DFT results

At the r2SCAN on r2SCAN+rVV10 geometries level, an N atom (bonded to 2 C and Ti; one of 2 alike) of intact adsorbed Ti(NMe2)4 on bare Al(111) surface (θ = 0.91 nm⁻²) (remark: partly dissociated, with a bond stretched by over 18%; the hole is probably overscreened in this small cell) shows a Bader atomic charge q(N) in the core-hole final state, hole charge counted of -1.17 e and a change in adsorbate Bader electron population from the ground state to the core-hole state (overestimates electron transfer) of 0.77. According to r2SCAN, a B-on-Ga substitution adjacent to a Cd-on-Ga substitution in gallium(III) nitride (charge -1, atom: N with 1 B at 1.57 Å, 2 Ga at 1.95 to 1.96 Å and 1 Cd at 2.21 Å, 1.6 Å from the defect) has a ground-state q_Bader(N) of -1.75 e and a shift in the QTAIM atomic charge of N from its value in the defect-free crystal of -0.14 e. According to r2SCAN, an N atom (bonded to 4 Ti at 2.04 to 2.20 Å and 1 Hf at 2.30 Å; 2.1 Å from the defect's centre; in the electrode's outer plane against the amorphous HfO2) at a Ti vacancy (in the electrode's outer plane against the amorphous HfO2) in a stack of MIM capacitor with TiN(001) electrodes, amorphous HfO2 and amorphous SiO2 dielectrics and 1.7 added O per nm² (remark: one small model of the interface; the stack has a lower, rebuilt form) has a net atomic charge of N from Bader analysis of the ground state of -1.72 e. According to r2SCAN on r2SCAN+rVV10 geometries, a surface N atom (bonded to 2 Si, and to C of the adsorbate; 0.2 Å below the adsorbate-free surface's top heavy atom) beside intact adsorbed HCOOH on pristine (0001) facet of β-phase Si3N4 (θ = 0.67 nm⁻²) (remark: the surface is metastable, as it has a lower form; at best metastable, as a reacted form is lower) has a Bader atomic charge q(N) in the electronic ground state of -1.92 e and a Bader atomic charge q(N) in the core-hole final state, hole charge counted of -1.52 e. According to r2SCAN on r2SCAN+rVV10 geometries, an N atom (in C10H26MoN3O; bonded to H, C and Mo) of the adsorbed product of the step O-Mo(NtBu)2(NMe2)* + H2O → O-Mo(NtBu)(NHtBu)(NMe2)(OH)* (earlier: Mo(NtBu)2(NMe2)2 binds at O-H and loses NMe2 as HNMe2) on (101) surface of α-cristobalite SiO2 with a single-silanol density of 4.9 nm⁻² (θ = 0.61 nm⁻²) (remark: the product may have lower forms) has a Bader atomic charge q(N) in the electronic ground state of -1.21 e, a Bader atomic charge q(N) in the core-hole final state, hole charge counted of -1.18 e and a change in adsorbate Bader electron population from the ground state to the core-hole state (overestimates electron transfer) of 0.14. At the r2SCAN on r2SCAN+rVV10 geometries level, an N atom (in NH2; bonded to 2 H, and to 2 Rh of the surface) of the adsorbed product of the step NH3 → NH2* + H* (NH3 dissociates at a bond to H) on bare Rh(111) surface (θ = 1.01 nm⁻²) (remark: the product may have lower forms) shows a Bader atomic charge q(N) in the electronic ground state of -1.07 e, a Bader atomic charge q(N) in the core-hole final state, hole charge counted of -1.23 e and a change in adsorbate Bader electron population from the ground state to the core-hole state (overestimates electron transfer) of 0.68. According to r2SCAN, N trapped at a vacancy of Ni in Ni3Al in Pm-3m (N next to 5 Ni) (remark: run without spin, though r2SCAN would give the crystal moments) has a partial charge on nitrogen from Bader analysis of -1.00 e and a nitrogen atomic volume V from Bader partitioning of 8.4 Å³. At the r2SCAN on r2SCAN+rVV10 geometries level, an N atom (in C12H29N3Ta; bonded to C and Ta, and to Ti of the surface) of the adsorbed product of the step Ta(NtBu)(NEt2)3 → Ta(NtBu)(NEt2)2* + NEt2* on pristine TiN (100) facet (θ = 0.86 nm⁻²) (remark: the product may have lower forms; the hole is probably overscreened in this small cell) shows a Bader atomic charge q(N) in the core-hole final state, hole charge counted of -1.22 e and a change in adsorbate Bader electron population from the ground state to the core-hole state (overestimates electron transfer) of 0.79.